Computed values

oxygen vacancy (V_O) close to the interface between amorphous HfO2 and amorphous In3GaZn2O8, 1.2 Å into the amorphous HfO2 from interface 2, total charge 0, reaction: the O vacancy + H2 → 2 H on its cations
functional: HSE06
remark: one path at one site in one model; an end point may not be fully relaxed; may include a change elsewhere in the stack; not checked against measurements
energy of the final state with respect to the neutral site plus free H2: -0.17 eV

near-interface regular Al–O bond, a-Al2O3 on a-In3GaZn2O8, 2.8 Å into the amorphous Al2O3 from interface 2, total charge 0, reaction: Al-O + H2 → Al-H + H-O
functional: RPBE
remark: one path at one site in one model; the products have a lower arrangement; not checked against measurements
energy of the final state with respect to the neutral site plus free H2: 2.52 eV

oxygen vacancy (V_O) close to the interface between amorphous Al2O3 and amorphous InGa3Zn2O8, 1.2 Å into the amorphous Al2O3 from interface 1, total charge 0, reaction: the O vacancy + H2 → 2 H on its cations
functional: HISS
remark: one path at one site in one model; the products have a lower arrangement; not checked against measurements
energy of the final state with respect to the neutral site plus free H2: 0.22 eV

an O vacancy near the interface of monoclinic HfO2(001) on amorphous SiO2, 2.2 Å into the amorphous SiO2 from interface 1, total charge 0, reaction: Si-Si + H2 → Si-H + H-Si
functional: r²SCAN+rVV10
remark: one path at one site in one model; an end point may not be fully relaxed; may include a change elsewhere in the stack; the path dips below its end; not checked against measurements
energy of the final state with respect to the neutral site plus free H2: -0.68 eV

oxygen vacancy (V_O) close to the interface between amorphous HfO2 and amorphous InGaZn4O7, 0.6 Å into the amorphous InGaZn4O7 from interface 1, total charge 0, reaction: the O vacancy + H2 → 2 H on its cations
functional: r2SCAN
remark: one path at one site in one model; the H2 is bound to the site; the products have a lower arrangement; not checked against measurements
energy of the final state with respect to the neutral site plus free H2: -0.15 eV

oxygen vacancy (V_O) close to the interface between amorphous HfO2 and amorphous In2O3, 6.5 Å into the amorphous In2O3 from interface 1, total charge 0, reaction: the O vacancy + H2 → 2 H on its cations
functional: RPBE
remark: one path at one site in one model; not checked against measurements
energy of the final state with respect to the neutral site plus free H2: 1.10 eV

oxygen vacancy (V_O) close to the interface between amorphous SiO2 and amorphous InGaZnO4 (model 2), 2.1 Å into the amorphous InGaZnO4 from interface 2, total charge 0, reaction: the O vacancy + H2 → 2 H on its cations
functional: r²SCAN+rVV10
remark: one path at one site in one model; the H2 is bound to the site; not checked against measurements
energy of the final state with respect to the neutral site plus free H2: -0.04 eV

oxygen vacancy close to the interface between amorphous Al2O3 and (-201) β-Ga2O3, 5.0 Å into the amorphous Al2O3 from interface 1, total charge 0, reaction: the O vacancy + H2 → 2 H on its cations
functional: HSE06
remark: one path at one site in one model; not checked against measurements
energy of the final state with respect to the neutral site plus free H2: -0.22 eV

regular In-O bond near the interface of a-Al2O3 deposited on bixbyite In2O3(001), 0.3 Å into the amorphous Al2O3 from interface 1, total charge 0, reaction: In-O + H2 → In-H + H-O
functional: RPBE
remark: one path at one site in one model; the bonds that change differ from those named; the products have a lower arrangement; not checked against measurements
energy of the final state with respect to the neutral site plus free H2: 1.02 eV

oxygen vacancy (V_O) close to the interface between amorphous HfO2 and amorphous InGa3Zn2O8, 1.0 Å into the amorphous HfO2 from interface 1, total charge 0, reaction: the O vacancy + H2 → 2 H on its cations
functional: HSE06
remark: one path at one site in one model; the H2 is bound to the site; an end point may not be fully relaxed; the path dips below its end; not checked against measurements
energy of the final state with respect to the neutral site plus free H2: -1.40 eV